tetragonal TiHg10Ge4Te20 (#82), (001) surface | r2SCAN+rVV10 (remark: may be polar) | surface energy σ: 0.45 J/m^2
trigonal BiAlB2O6 (#163) | DFT (r2SCAN) | formation energy: -2.47 eV/atom
trigonal Bi2Sn12CdPtIr11Ni (#156) | DFT (r2SCAN) | cell volume per atom: 20.3 A^3/atom
Li2Cr2O7 (P-3) | r2SCAN+rVV10 | K_0: 67 GPa
monoclinic SrN2O6 (#14), (10-2) surface | r2SCAN+rVV10 | surface energy σ: 0.28 J/m^2
trigonal RhRu3 (#164) | DFT (r2SCAN) | calculated VBM–CBM gap: 0.00 eV
hexagonal In5IrSm3 (#189) | DFT (r2SCAN) | cell volume per atom: 25.4 A^3/atom
trigonal ZnThSi2 (#164), (0001) surface | DFT (r2SCAN) | surface energy σ: 0.68 J/m^2
tetragonal Ni8Tb3CsAs8 (#123) | DFT (r2SCAN) | shear modulus G: 37 GPa | modulus of elasticity: 96 GPa
Nb9As2S10 (P-62m) | B3LYP | cell volume per atom: 18.1 A^3/atom
Hf2AlC MAX phase (P63/mmc) | DFT (r2SCAN) | net spin moment: 0.00 Bohr magnetons per atom
orthorhombic PaAgO3 (#62) | DFT (r2SCAN) | net spin moment: 0.00 Bohr magnetons per atom
tetragonal BiPt3Fe2 (#139), (001) surface | DFT (r2SCAN) | electron work function: 3.81 eV
CrSi2-type NbGe2 | DFT-PBEsol | formation energy: -0.45 eV/atom [experiment: formation enthalpy = -20.8 kcal/mol (298 K)]
Cu2MgSiTe4 (Pmn21) | HSE06 with spin-orbit coupling | minimum direct gap minus fundamental gap from HSE06 with spin-orbit coupling: 0.05 eV | SOC-induced band gap narrowing (HSE06): 0.23 eV
monoclinic In5Tl3S8 (#9) | DFT (r2SCAN) | cell volume per atom: 28.3 A^3/atom
monoclinic SiSBr2 (#15) | HSEsol | net spin moment: 0.00 Bohr magnetons per atom
tetragonal SnMgSb2 (#122), (110) surface | RPBE | non-dissociative CO2 adsorption energy with the RPBE functional: -0.10 eV
rhombohedral In4Ga3O13As (#148), (0001) surface | r2SCAN+rVV10 | χ (semilocal DFT): 8.23 eV | semilocal IP: 10.52 eV
cubic MoSi (#198) | DFT (r2SCAN) | cell volume per atom: 14.3 A^3/atom
orthorhombic Cr5B4 (#71) | DFT (r2SCAN) | D_calc: 6.40 g/cm^3 | decomposition energy (negative if stable): 48 meV per atom | cohesive energy per atom: 5.02 eV/atom | DOS(E_F): 0.55 per eV per atom
monoclinic Ti16Fe12ZnCa3O48 (#8) | r2SCAN+U (remark: the magnetic order is undecided) | site magnetic moment (max.): 3.44 μ_B | magnetization: 0.67 T | energy advantage of parallel spin alignment over the best alternative arrangement: 0.0 meV per magnetic atom
orthorhombic CaKSF (#62) | hybrid DFT (HSE06) | calculated E_g^dir: 4.06 eV
VTcSi4 (Cmmm), (001) surface | DFT (r2SCAN) | surface energy σ: 2.05 J/m^2
orthorhombic GaLaCaO4 (#62), (100) surface | DFT (r2SCAN) | surface energy σ: 1.22 J/m^2
Zn3SbTe2 (Imm2) | r2SCAN+rVV10 | D_calc: 5.71 g/cm^3 | decomposition energy (negative if stable): 89 meV per atom | cohesive energy per atom: 2.43 eV/atom | DOS(E_F): 0.31 per eV per atom
orthorhombic AlPt8 (#65), (191) surface | DFT (r2SCAN) | ΔE_ads of undissociated H2O at the r²SCAN level: -0.76 eV
orthorhombic AgLi2As (#63) | r2SCAN+rVV10 | net spin moment: 0.00 Bohr magnetons per atom
Ba24HgZr5O36 (P-3) | r2SCAN0 | cell volume per atom: 18.2 A^3/atom
monoclinic AgYBaSeS2 (#11) | DFT (r2SCAN) | formation energy: -1.89 eV/atom
ThHf24Si7O64 (P-42m) | DFT (r2SCAN) | D_calc: 9.25 g/cm^3 | decomposition energy (negative if stable): 90 meV per atom | cohesive energy per atom: 7.48 eV/atom
orthorhombic ZrLi4O4 (#63) | DFT (r2SCAN) | calculated VBM–CBM gap: 5.12 eV